Simulation summary

crystal  space group  case  measured  functional  largest eigenvalue of κ<sub>lat</sub> (r2SCAN, phonon BTE, T = 300 K) [W/m·K]  κ<sub>L</sub> (avg., isotopically pure, 300 K, r2SCAN-BTE) [W/m·K]  τ<sub>4ph</sub>⁻¹/τ<sub>tot</sub>⁻¹ for heat-carrying modes (r2SCAN-BTE, T = 300 K) [%]  phonon mean free path at which the normalized cumulative κ<sub>L</sub> reaches 0.5 (BTE with r2SCAN, T = 300 K) [nm]  r2SCAN-BTE κ<sub>l</sub> ∥ a at 300 K [W/m·K]  κ<sub>lat</sub>,b (300 K, BTE, r2SCAN) [W/m·K]
wurtzite ZnO  P63mc  temperature: 300  thermal conductivity 60 W/(m K) (wurtzite, in the basal plane)  r2SCAN  53.01  53.08  14.6  120.6  45.41  45.41
β-Zn<sub>3</sub>(PO<sub>4</sub>)<sub>2</sub>  -  temperature: 300  -  r2SCAN  1.60  1.41  14.7  11.6  1.32  1.30